Q: What does harmonic transition-state theory on optB88-vdW//rev-vdW-DF2 give for the ring-opening step cyclo[C(CH3)(NCH3)N(CH3)SiH]* -> SiHC(CH3)(NCH3)2* on the Ir(111) surface (remark: the same calculation in rev-vdW-DF2 missed its lab check on barriers; a bond is so stretched that an adsorbate may be little more than its pieces; only an estimate, as no saddle converged; a reactant or product has no intact minimum; further bonds break past the saddle)?
A: The log10(k1/s⁻¹), forward step, T = 200 °C is -2.3, the log10(k1/s⁻¹), forward step, T = 300 °C is 0.1 and the log10(k1/s⁻¹), forward step, T = 400 °C is 1.8.

Q: What does harmonic transition-state theory on optB88-vdW//rev-vdW-DF2 give for the bond-breaking step that turns adsorbed CO2 into adsorbed CO plus oxygen adatom on Al/Ir-terminated IrAl(110) (remark: the same calculation in rev-vdW-DF2 missed its lab check on barriers)?
A: The log10(k1/s⁻¹), forward step, T = 200 °C is 11.4, the log10(k1/s⁻¹), forward step, T = 300 °C is 11.8, the log10(k1/s⁻¹), forward step, T = 400 °C is 12.1, the log10 of the backward rate constant in site⁻¹ s⁻¹ at 300 °C and unit coverages is -1.1 and the log10 of the reaction probability per gas-surface collision at 300 °C is -0.5.

Q: What does harmonic transition-state theory on optB88-vdW//rev-vdW-DF2 give for CH3C(CH)OH(a) → CH3C(C)OH(a) + H(a) on the Ru(0001) facet (remark: the same calculation in rev-vdW-DF2 missed its lab check on barriers)?
A: The log10(k1/s⁻¹), forward step, T = 200 °C is 12.1, the log10(k1/s⁻¹), forward step, T = 300 °C is 12.4, the log10(k1/s⁻¹), forward step, T = 400 °C is 12.6 and the log10 of the backward rate constant in site⁻¹ s⁻¹ at 300 °C and unit coverages is 6.9.

Task: estimate the harmonic transition-state theory on rev-vdW-DF2 result for cyclo[C(CHCH2)CHCHCHCH]* + O* → cyclo[C(CHCH)CHCHCHCH]* + OH* on Co(0001) (remark: this method missed its lab check on barriers).
Answer: log10 of the forward rate constant in s⁻¹ at 200 °C, per site at unit coverages 2.8, log10 of the forward rate constant in s⁻¹ at 300 °C, per site at unit coverages 4.6, log10 of the forward rate constant in s⁻¹ at 400 °C, per site at unit coverages 5.9 and log10 of the backward rate constant in site⁻¹ s⁻¹ at 300 °C and unit coverages 6.6

Task: estimate the harmonic transition-state theory on r2SCAN+rVV10//rev-vdW-DF2 result for the reaction CH3N(CH)CH2* → CH3NCH2* + CH* on Al/Rh-terminated RhAl(110) (remark: the same calculation in rev-vdW-DF2 missed its lab check on barriers).
Answer: log10(k1/s⁻¹), forward step, T = 200 °C -0.6, log10(k1/s⁻¹), forward step, T = 300 °C 1.7, log10(k1/s⁻¹), forward step, T = 400 °C 3.4 and log10 of the backward rate constant in site⁻¹ s⁻¹ at 300 °C and unit coverages 4.9

Task: estimate the harmonic transition-state theory on RPBE//rev-vdW-DF2 result for the reaction Mo(cyclo[C(CHCH3)CHCHCHCHCH])(PhEt)* → Mo(PhEt)* + cyclo[C(CHCH3)CHCHCHCHCH]* on Mo(110) (PhEt: ethylbenzene) (remark: the barrier may be far too high, as the path may not begin at the reactant's lowest pose).
Answer: log10(k1/s⁻¹), forward step, T = 200 °C 11.6, log10(k1/s⁻¹), forward step, T = 300 °C 12.0, log10(k1/s⁻¹), forward step, T = 400 °C 12.2 and log10 of the backward rate constant in site⁻¹ s⁻¹ at 300 °C and unit coverages 6.1

Task: estimate the harmonic transition-state theory on r2SCAN+rVV10//rev-vdW-DF2 result for the reaction SiN* → N* + Si* on Si-terminated MnP-type RhSi(011) (axes b < a < c) (remark: the same calculation in rev-vdW-DF2 missed its lab check on barriers).
Answer: log10(k1/s⁻¹), forward step, T = 200 °C -2.6, log10(k1/s⁻¹), forward step, T = 300 °C 0.1, log10(k1/s⁻¹), forward step, T = 400 °C 2.1 and log10 of the backward rate constant in site⁻¹ s⁻¹ at 300 °C and unit coverages 7.9

Task: estimate the harmonic transition-state theory on r2SCAN+rVV10//rev-vdW-DF2 result for *CH2C(O)CHC(CH2)O → *CH2C(O)CHC(CH)O + *H on CO*-precovered Rh(111), 6.0 CO* nm⁻² (surface cell area 1.01 nm²) (remark: the same calculation in rev-vdW-DF2 missed its lab check on clean surfaces' barriers; the slab's lower magnetic state isn't used).
Answer: log10(k1/s⁻¹), forward step, T = 200 °C 1.8, log10(k1/s⁻¹), forward step, T = 300 °C 3.8, log10(k1/s⁻¹), forward step, T = 400 °C 5.2 and log10 of the backward rate constant in site⁻¹ s⁻¹ at 300 °C and unit coverages 8.1

Q: What does harmonic transition-state theory on optB88-vdW//rev-vdW-DF2 give for the reaction Al(C2H5)Cl* → Al(C2H5)* + Cl* on Al/Sc-terminated Al3Sc(111) (remark: the same calculation in rev-vdW-DF2 missed its lab check on barriers)?
A: The log10(k1/s⁻¹), forward step, T = 200 °C is 10.6, the log10(k1/s⁻¹), forward step, T = 300 °C is 10.9, the log10(k1/s⁻¹), forward step, T = 400 °C is 11.2 and the log10 of the backward rate constant in site⁻¹ s⁻¹ at 300 °C and unit coverages is 11.4.

Q: What does harmonic transition-state theory on r2SCAN+rVV10//rev-vdW-DF2 give for the reaction TiCpCl3* + H* → TiCpCl2* + HCl* on Si-terminated C54-TiSi2(111) (remark: the same calculation in rev-vdW-DF2 missed its lab check on barriers; only an estimate, as no saddle converged)?
A: The log10 of the forward rate constant in s⁻¹ at 200 °C, per site at unit coverages is 2.0, the log10 of the forward rate constant in s⁻¹ at 300 °C, per site at unit coverages is 3.8, the log10 of the forward rate constant in s⁻¹ at 400 °C, per site at unit coverages is 5.0 and the log10 of the backward rate constant in site⁻¹ s⁻¹ at 300 °C and unit coverages is 10.2.

Task: estimate the harmonic transition-state theory on RPBE//rev-vdW-DF2 result for the bond-breaking step that turns adsorbed CH3C(O)CHC(CH2)O into adsorbed CH3CCHC(CH2)O plus oxygen adatom on Ni/Si-terminated NiSi(111) (remark: the barrier may be far too high, as the path may not begin at the reactant's lowest pose).
Answer: log10(k1/s⁻¹), forward step, T = 200 °C 3.7, log10(k1/s⁻¹), forward step, T = 300 °C 5.4, log10(k1/s⁻¹), forward step, T = 400 °C 6.6 and log10 of the backward rate constant in site⁻¹ s⁻¹ at 300 °C and unit coverages -0.1

Q: What does harmonic transition-state theory on r2SCAN+rVV10//rev-vdW-DF2 give for SiClI2_ads → SiClI_ads + I_ads on silicon-terminated CoSi2(111) (remark: the same calculation in rev-vdW-DF2 missed its lab check on barriers)?
A: The log10(k1/s⁻¹), forward step, T = 200 °C is 13.0, the log10(k1/s⁻¹), forward step, T = 300 °C is 13.0, the log10(k1/s⁻¹), forward step, T = 400 °C is 12.9 and the log10 of the backward rate constant in site⁻¹ s⁻¹ at 300 °C and unit coverages is 7.6.

Task: estimate the harmonic transition-state theory on r2SCAN+rVV10//rev-vdW-DF2 result for the reaction Ru(Me-amd)* → Ru(CH3NC(CH3)NCH2)* + H* on Al-terminated RuAl(100) (Me-amd: N,N'-dimethylacetamidinate) (remark: the same calculation in rev-vdW-DF2 missed its lab check on barriers; the barrier may be too low, as DFT didn't follow the whole path).
Answer: log10(k1/s⁻¹), forward step, T = 200 °C 4.2, log10(k1/s⁻¹), forward step, T = 300 °C 5.9, log10(k1/s⁻¹), forward step, T = 400 °C 7.0 and log10 of the backward rate constant in site⁻¹ s⁻¹ at 300 °C and unit coverages 3.0

Q: What does harmonic transition-state theory on rev-vdW-DF2 give for the bond-breaking step that turns adsorbed SiFI3 into adsorbed SiFI2 plus iodine adatom on Co/Si-terminated CoSi(100) (remark: this method missed its lab check on barriers; the barrier may be too low, as DFT didn't follow the whole path)?
A: The log10(k1/s⁻¹), forward step, T = 200 °C is 10.9, the log10(k1/s⁻¹), forward step, T = 300 °C is 11.1, the log10(k1/s⁻¹), forward step, T = 400 °C is 11.3, the log10 of the backward rate constant in site⁻¹ s⁻¹ at 300 °C and unit coverages is 6.1 and the log10 of the reaction probability per gas-surface collision at 300 °C is 0.0.

Q: What does harmonic transition-state theory on optB88-vdW//rev-vdW-DF2 give for the dissociation of adsorbed MoO2Cl2 into adsorbed MoO2Cl and Cl on Mo/Si-terminated tetragonal MoSi2(110) (remark: the same calculation in rev-vdW-DF2 missed its lab check on barriers; it probably has a faster way to split)?
A: The log10(k1/s⁻¹), forward step, T = 200 °C is 10.0, the log10(k1/s⁻¹), forward step, T = 300 °C is 10.5, the log10(k1/s⁻¹), forward step, T = 400 °C is 10.9, the log10 of the backward rate constant in site⁻¹ s⁻¹ at 300 °C and unit coverages is 10.0 and the log10 of the reaction probability per gas-surface collision at 300 °C is 0.0.

Q: What does harmonic transition-state theory on r2SCAN+rVV10//rev-vdW-DF2 give for CHCCH* decomposition to CHC* + CH* on an Si-terminated PtSi(011) slab with axes labelled so that b < a < c (remark: the same calculation in rev-vdW-DF2 missed its lab check on barriers)?
A: The log10(k1/s⁻¹), forward step, T = 200 °C is -18.2, the log10(k1/s⁻¹), forward step, T = 300 °C is -12.6 and the log10(k1/s⁻¹), forward step, T = 400 °C is -8.6.

Q: What does harmonic transition-state theory on r2SCAN+rVV10//rev-vdW-DF2 give for CH3CHC_ads → CH2CHC_ads + H_ads on silicon-terminated Mo3Si(110) (remark: the same calculation in rev-vdW-DF2 missed its lab check on barriers)?
A: The log10(k1/s⁻¹), forward step, T = 200 °C is 2.3, the log10(k1/s⁻¹), forward step, T = 300 °C is 4.2, the log10(k1/s⁻¹), forward step, T = 400 °C is 5.5 and the log10 of the backward rate constant in site⁻¹ s⁻¹ at 300 °C and unit coverages is 6.1.

Q: What does harmonic transition-state theory on r2SCAN+rVV10//rev-vdW-DF2 give for the dissociation of adsorbed NHN into adsorbed NH and adsorbed N on the N/Ti-terminated (100) surface of TiN (remark: the same calculation in rev-vdW-DF2 missed its lab check on barriers; a much lower path may exist)?
A: The log10(k1/s⁻¹), forward step, T = 200 °C is -7.4, the log10(k1/s⁻¹), forward step, T = 300 °C is -3.8, the log10(k1/s⁻¹), forward step, T = 400 °C is -1.3 and the log10 of the backward rate constant in site⁻¹ s⁻¹ at 300 °C and unit coverages is -0.7.

Task: estimate the harmonic transition-state theory on rev-vdW-DF2 result for CHCO(a) → CHC(a) + O(a) on the Ni(111) facet (remark: this method missed its lab check on barriers).
Answer: log10(k1/s⁻¹), forward step, T = 200 °C -5.4, log10(k1/s⁻¹), forward step, T = 300 °C -2.2, log10(k1/s⁻¹), forward step, T = 400 °C 0.0 and log10 of the backward rate constant in site⁻¹ s⁻¹ at 300 °C and unit coverages -2.6

Q: What does harmonic transition-state theory on rev-vdW-DF2 give for the ring-opening step cyclo[C(CH)CCHCHCH]* -> CHCCHCHCHC* on the Pt(111) surface (remark: this method missed its lab check on barriers)?
A: The log10(k1/s⁻¹), forward step, T = 200 °C is 3.4, the log10(k1/s⁻¹), forward step, T = 300 °C is 5.2, the log10(k1/s⁻¹), forward step, T = 400 °C is 6.5 and the log10 of the reverse rate constant in s⁻¹ at 300 °C is 0.5.

Task: estimate the harmonic transition-state theory on r2SCAN+rVV10//rev-vdW-DF2 result for the reaction Ta(NH)Br* → TaNBr* + H* on N-terminated ε-TaN(10-11) (remark: the same calculation in rev-vdW-DF2 missed its lab check on barriers).
Answer: log10(k1/s⁻¹), forward step, T = 200 °C 5.2, log10(k1/s⁻¹), forward step, T = 300 °C 6.6, log10(k1/s⁻¹), forward step, T = 400 °C 7.5 and log10 of the backward rate constant in site⁻¹ s⁻¹ at 300 °C and unit coverages -0.1

Q: What does harmonic transition-state theory on rev-vdW-DF2 give for the decomposition of surface-bound SiF2N(CH3)2 to surface-bound N(CH3)2 and SiF2 on silicon-terminated TaSi2(10-12) (remark: this method missed its lab check on barriers)?
A: The log10(k1/s⁻¹), forward step, T = 200 °C is 5.6, the log10(k1/s⁻¹), forward step, T = 300 °C is 7.0, the log10(k1/s⁻¹), forward step, T = 400 °C is 8.0 and the log10 of the backward rate constant in site⁻¹ s⁻¹ at 300 °C and unit coverages is 10.7.

Q: What does harmonic transition-state theory on rev-vdW-DF2 give for the reaction cyclo[CCCCHCHCH]* → CCHCHCHCC* on Si-terminated tetragonal WSi2(112) (remark: this method missed its lab check on barriers; the barrier may be too low, as DFT didn't follow the whole path)?
A: The log10(k1/s⁻¹), forward step, T = 200 °C is -16.5, the log10(k1/s⁻¹), forward step, T = 300 °C is -11.2, the log10(k1/s⁻¹), forward step, T = 400 °C is -7.5 and the log10 of the reverse rate constant in s⁻¹ at 300 °C is -4.3.

Task: estimate the harmonic transition-state theory on optB88-vdW//rev-vdW-DF2 result for the reaction Al(CH3CH(CH2)CH3)I2* → AlI2* + CH3CH(CH2)CH3* on Al-terminated θ-CuAl2(001) (remark: the same calculation in rev-vdW-DF2 missed its lab check on barriers).
Answer: log10(k1/s⁻¹), forward step, T = 200 °C 2.5, log10(k1/s⁻¹), forward step, T = 300 °C 4.2, log10(k1/s⁻¹), forward step, T = 400 °C 5.5, log10 of the backward rate constant in site⁻¹ s⁻¹ at 300 °C and unit coverages 5.3 and log10 of the reaction probability per gas-surface collision at 300 °C 0.0

Task: estimate the harmonic transition-state theory on optB88-vdW//rev-vdW-DF2 result for SiF* + H* → HF* + Si* on the silicon-terminated (10-12) surface of NbSi2 (remark: the same calculation in rev-vdW-DF2 missed its lab check on barriers).
Answer: log10 of the forward rate constant in s⁻¹ at 200 °C, per site at unit coverages -11.2, log10 of the forward rate constant in s⁻¹ at 300 °C, per site at unit coverages -6.9, log10 of the forward rate constant in s⁻¹ at 400 °C, per site at unit coverages -4.0 and log10 of the backward rate constant in site⁻¹ s⁻¹ at 300 °C and unit coverages 7.1

Task: estimate the harmonic transition-state theory on RPBE//rev-vdW-DF2 result for CH3CH(CH3)NCHCNC(CH2)CH3* ⟶ CH3CH(CH2)NCHCNC(CH2)CH3* + H* at the Ni-terminated (100) facet of δ-phase Ni2Si (lattice constants b < a < c).
Answer: log10(k1/s⁻¹), forward step, T = 200 °C -2.1, log10(k1/s⁻¹), forward step, T = 300 °C 0.3, log10(k1/s⁻¹), forward step, T = 400 °C 2.0 and log10 of the backward rate constant in site⁻¹ s⁻¹ at 300 °C and unit coverages 9.3

Q: What does harmonic transition-state theory on optB88-vdW//rev-vdW-DF2 give for the decomposition of surface-bound CH2OH to surface-bound CH2 and OH on aluminum-terminated Al3Ta(110) (remark: the same calculation in rev-vdW-DF2 missed its lab check on barriers)?
A: The log10(k1/s⁻¹), forward step, T = 200 °C is 7.6, the log10(k1/s⁻¹), forward step, T = 300 °C is 8.7, the log10(k1/s⁻¹), forward step, T = 400 °C is 9.5 and the log10 of the backward rate constant in site⁻¹ s⁻¹ at 300 °C and unit coverages is -4.4.

Q: What does harmonic transition-state theory on RPBE//rev-vdW-DF2 give for C2H5(a) → CH3CH(a) + H(a) on the W(110) facet?
A: The log10(k1/s⁻¹), forward step, T = 200 °C is 9.1, the log10(k1/s⁻¹), forward step, T = 300 °C is 9.8, the log10(k1/s⁻¹), forward step, T = 400 °C is 10.3 and the log10 of the backward rate constant in site⁻¹ s⁻¹ at 300 °C and unit coverages is 5.0.

Task: estimate the harmonic transition-state theory on r2SCAN+rVV10//rev-vdW-DF2 result for the reaction CH2* → CH* + H* on Cu(111) (remark: the same calculation in rev-vdW-DF2 missed its lab check on barriers).
Answer: log10(k1/s⁻¹), forward step, T = 200 °C 3.6, log10(k1/s⁻¹), forward step, T = 300 °C 5.2, log10(k1/s⁻¹), forward step, T = 400 °C 6.3 and log10 of the backward rate constant in site⁻¹ s⁻¹ at 300 °C and unit coverages 8.3

Task: estimate the harmonic transition-state theory on rev-vdW-DF2 result for the dissociation of adsorbed MoCl3 into adsorbed MoCl2 and Cl on Mo/N-terminated β-Mo2N(001) (remark: this method missed its lab check on barriers).
Answer: log10(k1/s⁻¹), forward step, T = 200 °C 12.3, log10(k1/s⁻¹), forward step, T = 300 °C 12.3, log10(k1/s⁻¹), forward step, T = 400 °C 12.3 and log10 of the backward rate constant in site⁻¹ s⁻¹ at 300 °C and unit coverages 9.1

Task: estimate the harmonic transition-state theory on optB88-vdW//rev-vdW-DF2 result for the reaction Al(CH3CH(CH2)CH3)3* + TiBr4* → Al(CH3CH(CH2)CH3)3Br* + TiBr3* on Al-terminated Al3Ti(110) (remark: the same calculation in rev-vdW-DF2 missed its lab check on barriers; the program warned about an electronic state).
Answer: log10 of the forward rate constant in s⁻¹ at 200 °C, per site at unit coverages 8.9, log10 of the forward rate constant in s⁻¹ at 300 °C, per site at unit coverages 9.7, log10 of the forward rate constant in s⁻¹ at 400 °C, per site at unit coverages 10.3 and log10 of the backward rate constant in site⁻¹ s⁻¹ at 300 °C and unit coverages 9.0